| compound | space group | system | method | remark | result |
|---|---|---|---|---|---|
| hafnium vanadium selenide (Hf3V2Se10) | P-3m1 | - | PBE+D3(BJ) | - | electronic DOS in a window of about ±0.4 eV centered on the Fermi energy 0.406 states/eV per atom; spin polarization P close to the Fermi level 60.40 %; largest atomic spin magnetic moment 1.232 μB |
| CoNi3W8 intermetallic | Pm-3m | - | PBE | - | electronic DOS in a window of about ±0.4 eV centered on the Fermi energy 1.183 states/eV per atom; spin polarization P close to the Fermi level -11.50 %; largest atomic spin magnetic moment 1.089 μB |
| cobalt nickel silicide (CoNi4Si10) | I4/m | under biaxial strain of -1% in the (001) plane | PBEsol | - | electronic DOS in a window of about ±0.4 eV centered on the Fermi energy 0.222 states/eV per atom; average in-plane normal stress (+ tensile, − compressive) -2.339 GPa |
| ScFe6Sn6 intermetallic | P6/mmm | - | r2SCAN | - | electronic DOS in a window of about ±0.4 eV centered on the Fermi energy 0.466 states/eV per atom; spin polarization P close to the Fermi level -19.36 %; largest atomic spin magnetic moment 2.628 μB |
| MnFePtNi9 | P4mm | +3.6% shear strain between [110] and [001] | PBE | - | electronic DOS in a window of about ±0.4 eV centered on the Fermi energy 1.134 states/eV per atom; spin polarization P close to the Fermi level -41.22 %; largest atomic spin magnetic moment 3.369 μB; strain energy E_s 5.838 meV atom⁻¹; shear stress 4.478 GPa |
| rhodium boride (Rh5B4) | P63/mmc | - | r2SCAN+rVV10 | - | electronic DOS in a window of about ±0.4 eV centered on the Fermi energy 0.308 states/eV per atom |
| molybdenum vanadium titanium selenide (MoVTi2Se8) | P2/m | - | r2SCAN | - | electronic DOS in a window of about ±0.4 eV centered on the Fermi energy 0.427 states/eV per atom; spin polarization P close to the Fermi level 32.13 %; largest atomic spin magnetic moment 1.432 μB |
| W3MoGeSi7 | Cm | +2.4% biaxial strain in the (001) plane, other dimensions held | PBEsol | - | electronic DOS in a window of about ±0.4 eV centered on the Fermi energy 0.172 states/eV per atom; strain energy E_s 25.90 meV atom⁻¹; average in-plane normal stress (+ tensile, − compressive) 12.14 GPa |
| potassium lanthanum chromium oxide (KLaCrO4) | Cmcm | ordering with Amm2 symmetry, 78% of pairs unlike | PBE | - | electronic DOS in a window of about ±0.4 eV centered on the Fermi energy 0.338 states/eV per atom; spin polarization P close to the Fermi level 94.80 %; largest atomic spin magnetic moment 1.503 μB; energy relative to the I4mm ordering -5.317 meV atom⁻¹ |
| CdSnTe2 | Cmmm | +4.5% shear strain between [010] and [001] | LDA | doubtful | electronic DOS in a window of about ±0.4 eV centered on the Fermi energy 0.215 states/eV per atom |
| pyrite-type palladium diselenide | - | initial structure: pyrite | LDA | - | electronic DOS in a window of about ±0.4 eV centered on the Fermi energy 0.556 states/eV per atom; E − E(Pbca) -0.060 meV atom⁻¹ |
| W2S3Se | P-6m2 | keeping the Zr2S3Se lattice | rev-vdW-DF2 | - | electronic DOS in a window of about ±0.4 eV centered on the Fermi energy 0.171 states/eV per atom |
| yavapaiite-type MoBaP2O8 | - | - | r2SCAN+rVV10 | doubtful | electronic DOS in a window of about ±0.4 eV centered on the Fermi energy 0.217 states/eV per atom; spin polarization P close to the Fermi level 100 % |
| tantalum vanadium nitride (TaVN2) | P-6 | under biaxial strain of -1% in the (0001) plane | vdW-DF-cx | - | electronic DOS in a window of about ±0.4 eV centered on the Fermi energy 0.241 states/eV per atom |
| Hf4Mo4CN7 | Amm2 | pressure: 5 GPa | PBE+rVV10L | - | electronic DOS in a window of about ±0.4 eV centered on the Fermi energy 0.425 states/eV per atom |
| niobium tungsten vanadium oxide (NbWV2O8) | P2/m | -1% [100] uniaxial strain | revPBE | - | electronic DOS in a window of about ±0.4 eV centered on the Fermi energy 0.486 states/eV per atom; spin polarization P close to the Fermi level 74.74 %; largest atomic spin magnetic moment 1.667 μB |
| Ti3WSe5Te3 | P3m1 | - | optB88-vdW | - | electronic DOS in a window of about ±0.4 eV centered on the Fermi energy 0.570 states/eV per atom |
| ruthenium manganese telluride (RuMn3Te8) | R-3 | - | optB88-vdW | - | electronic DOS in a window of about ±0.4 eV centered on the Fermi energy 0.607 states/eV per atom; spin polarization P close to the Fermi level -72.51 %; largest atomic spin magnetic moment 1.275 μB |
| Hf2W2S7Se | Pm | keeping the W2Mo2S7Se lattice | LAK | - | electronic DOS in a window of about ±0.4 eV centered on the Fermi energy 0.391 states/eV per atom |
| manganese cobalt nickel phosphide (Mn2CoNiP2) | Pmn21 | under biaxial strain of +3% in the (001) plane | PBEsol | - | electronic DOS in a window of about ±0.4 eV centered on the Fermi energy 0.588 states/eV per atom; spin polarization P close to the Fermi level -43.74 %; largest atomic spin magnetic moment 2.486 μB; strain energy E_s 20.15 meV atom⁻¹; average in-plane normal stress (+ tensile, − compressive) 9.955 GPa |
| vanadium tin sulfide (VSnS4) | P2/m | - | r2SCAN+rVV10 | not the ground state | electronic DOS in a window of about ±0.4 eV centered on the Fermi energy 0.407 states/eV per atom; largest atomic spin magnetic moment 1.152 μB |
| yttrium scandium nitride (YSc2N3) | C2/m | -1.5% [010] uniaxial strain | PBE | - | electronic DOS in a window of about ±0.4 eV centered on the Fermi energy 0.040 states/eV per atom |
| hafnium titanium iridium silicide (Hf2Ti5IrSi8) | Pm | (010) plane strained biaxially by +3.6%, remaining dimensions unchanged | PBEsol | - | electronic DOS in a window of about ±0.4 eV centered on the Fermi energy 0.528 states/eV per atom; strain energy E_s 40.05 meV atom⁻¹; average in-plane normal stress (+ tensile, − compressive) 10.96 GPa |
| hafnium titanium vanadium oxide (HfTi2VO8) | Cmmm | - | LDA | doubtful | electronic DOS in a window of about ±0.4 eV centered on the Fermi energy 0.294 states/eV per atom; spin polarization P close to the Fermi level 77.16 % |
| ZrB12 (zirconium dodecaboride) | Fm-3m | - | RPBE | - | electronic DOS in a window of about ±0.4 eV centered on the Fermi energy 0.101 states/eV per atom |
| Cu2SbI | P3m1 | keeping the Cu2SbBr lattice | PBE+D3(BJ) | - | electronic DOS in a window of about ±0.4 eV centered on the Fermi energy 0.412 states/eV per atom |
| niobium titanium silicide (NbTi3Si8) | Pmm2 | - | r2SCAN | - | electronic DOS in a window of about ±0.4 eV centered on the Fermi energy 0.296 states/eV per atom |
| Sn3GeSi3 | Cm | [001], [010] shear strain component = +1.5% | PBEsol | - | electronic DOS in a window of about ±0.4 eV centered on the Fermi energy 0.086 states/eV per atom; strain energy E_s 0.778 meV atom⁻¹; shear stress 0.644 GPa |
| MoNb7N8 | P2/m | - | PBE | - | electronic DOS in a window of about ±0.4 eV centered on the Fermi energy 0.489 states/eV per atom |
| Ta4CN | P312 | under biaxial strain of -0.8% in the (11-20) plane | PBEsol | - | electronic DOS in a window of about ±0.4 eV centered on the Fermi energy 0.321 states/eV per atom; strain energy E_s 2.884 meV atom⁻¹; average in-plane normal stress (+ tensile, − compressive) -4.273 GPa |
| bcc tin | - | - | rev-vdW-DF2 | - | electronic DOS in a window of about ±0.4 eV centered on the Fermi energy 0.597 states/eV per atom |
| Ti2TaC2Si | P3m1 | - | r2SCAN | doubtful: the average over energy may be far from the value at the Fermi level itself, and can even change the other way | electronic DOS in a window of about ±0.4 eV centered on the Fermi energy 0.322 states/eV per atom |